DFT results

When a (100) slab of I2Sr (#62) (6.3 Å film) is calculated with GGA-PBE, the electron affinity is 2.4 eV.
We ran optB88-vdW on a two-dimensional crystal of β-O5V2 (#11) (1 layer) and found that its electron affinity is 7.5 eV. Experimentally, O5V2 (Pmmn) has an electron affinity of 6.46 eV.
When a (010) slab of ordered Hf0.5Zr0.5O2 (#11) (5.4 Å film) is calculated with GGA-PBE, the electron affinity is 2.5 eV.
When a (101) slab of defect stannite Ga2S4Zn (13.9 Å film) is calculated with GGA-PBEsol, the electron affinity is 4.3 eV.
We ran GGA-PBE on a (001) slab of I2Pb (#136) (9.5 Å film) and found that its electron affinity is 3.9 eV.
When the (0001) surface of 4H-Ge (P63/mmc) (13.3 Å film, hydrogen-capped) is calculated with LAK, the electron affinity is 3.9 eV.
We ran rev-vdW-DF2 on a two-dimensional crystal of alpha-OSn (4 layers) and found that its electron affinity is 4.0 eV. Measurements on OSn (P4/nmm) find an electron affinity of 3.8 eV (printed film about 4 nm thick, UPS).
When a (110) slab of cubic F2Sr (#225) (10.4 Å film) is calculated with GGA-PBE, the electron affinity is 1.0 eV.
We ran PBE+rVV10L on a sheet of BiSbTe3 (R3m) (1 layer) and found that its electron affinity is 4.3 eV.
When a (11-20) slab of CGa2O (#156) (6.6 Å film) is calculated with PBE+D3, the electron affinity is 5.1 eV.
When a two-dimensional crystal of PtSSe5Sn2 (#8) (2 layers) is calculated with rev-vdW-DF2 (remark: doubtful), the electron affinity is 5.2 eV.
We ran DFT-LDA on a (110) film of ZnSe (about 8 Å thick) and found that its electron affinity is 4.1 eV.